DFT results

LaCuTeS (P21/c), Te vacancy by DD-RSH-CAM (remark: further charges may be stable) => transition level ε(2+/0) measured from the VBM 0.85 eV, transition level ε(2+/0) measured down from the CBM 0.24 eV
Hf2N2O (P1), V_O, site 1a at 0.52 0.99 0.7 by r²SCAN with HSE06 band edges (remark: further charges may be stable) => transition level ε(2+/1+) measured from the VBM 1.73 eV, transition level ε(2+/1+) measured down from the CBM 1.44 eV, transition level ε(1+/0) measured from the VBM 2.18 eV, transition level ε(1+/0) measured down from the CBM 0.99 eV
β-N4Si3 (P6_3/m), nearest-neighbor C_N–Hf_Si pair by DFT-HSE06 (remark: some electrons of C_N–Hf_Si(-2) may be the host's own) => transition level ε(1-/2-) measured from the VBM 5.37 eV, transition level ε(1-/2-) measured down from the CBM 0.41 eV
Mg3Te2Se (Cc), I on Te's site, site 4a at 0.39 0.25 0.64 by DFT-HSE06 => transition level ε(1+/0) measured from the VBM 3.15 eV, transition level ε(1+/0) measured down from the CBM 0.06 eV
calcium-ferrite-type CaCo2O4, Ni_Co, site 4c at 0.06 0.25 0.39 by r²SCAN with HSE06 band edges => transition level ε(1+/0) measured from the VBM 1.32 eV, transition level ε(1+/0) measured down from the CBM 2.24 eV, transition level ε(0/1-) measured from the VBM 1.75 eV, transition level ε(0/1-) measured down from the CBM 1.81 eV
wurtzite BN, Li_i by DFT-HSE06 => transition level ε(1+/0) measured from the VBM 6.41 eV, transition level ε(1+/0) measured down from the CBM 0.12 eV
Ga2TeS2 (Cc), Te on S's site, site 4a at 0.03 0.41 0.11 by r²SCAN+rVV10 with HSE06 band edges => transition level ε(1+/0) measured from the VBM 0.02 eV, transition level ε(1+/0) measured down from the CBM 2.51 eV, transition level ε(0/2-) measured from the VBM 2.49 eV, transition level ε(0/2-) measured down from the CBM 0.03 eV
beta-Ga2Se3 (Cc), Si_Ga, site 4a at 0 0.09 0 by r²SCAN with HSE06 band edges (remark: further charges may be stable) => transition level ε(1+/1-) measured from the VBM 1.79 eV, transition level ε(1+/1-) measured down from the CBM 0.32 eV
HfZrO4 (Pc), Mg on Hf's site next to W on Hf's site, an ordered alloy by DFT-HSE06 (remark: the host may rearrange around Mg_Hf–W_Hf(+2)) => transition level ε(2+/1+) measured from the VBM 0.76 eV, transition level ε(2+/1+) measured down from the CBM 4.82 eV
c-In2O3, nearest-neighbor Si_In–Ti_In pair by DFT-HSE06 => transition level ε(3+/2+) measured from the VBM 0.24 eV, transition level ε(3+/2+) measured down from the CBM 2.37 eV
Cu2HgSe2SiTe2 (C2), P_Si by DFT-HSE06 => transition level ε(1+/0) measured from the VBM 0.84 eV, transition level ε(1+/0) measured down from the CBM 0.00 eV
Zn4TeSe3 (R3m), Te vacancy by r²SCAN+rVV10 with HSE06 band edges => transition level ε(2+/0) measured from the VBM 0.10 eV, transition level ε(2+/0) measured down from the CBM 1.42 eV, transition level ε(0/2-) measured from the VBM 1.31 eV, transition level ε(0/2-) measured down from the CBM 0.21 eV